[r2SCAN] NaLi2AgI4 (space group I-42m), (100) surface, 16.5 Å film (remark: doubtful: it includes the strain energy of another functional's geometry): surface energy per unit area = 0.32 J m⁻²
[PBEsol] Ba4As2O(100) slab (space group No. 107), t_film = 7.6 Å: surface energy per unit area = 0.63 J m⁻²
[SG4] Ba2MgAu6Si(11-20) slab (space group No. 166), t_film = 13.5 Å (remark: doubtful: it includes the strain energy of another functional's geometry): surface energy per unit area = 0.74 J m⁻²
[PET-MAD-S 1.6 (machine-learned potential)] L12 UIr3(111) slab, t_film = 11.6 Å: surface energy per unit area = 1.97 J m⁻²
[optB86b-vdW] Hf2Rh2Au(101) slab (space group No. 127), t_film = 10.3 Å (remark: doubtful: it includes the strain energy of another functional's geometry): surface energy per unit area = 2.05 J m⁻²
[PBEsol] Y5SnSe4(100) slab (space group No. 87), t_film = 9.2 Å: surface energy per unit area = 0.81 J m⁻²
[vdW-DF3-opt1] TlZnCl3(001) slab (space group No. 12), t_film = 9.7 Å (remark: doubtful: it includes the strain energy of another functional's geometry): surface energy per unit area = 0.13 J m⁻²
[r2SCAN+SOC] Sc4Ru3Si (space group P4/mmm), (110) surface, 11.4 Å film (remark: doubtful: it includes the strain energy of another functional's geometry): surface energy per unit area = 1.87 J m⁻²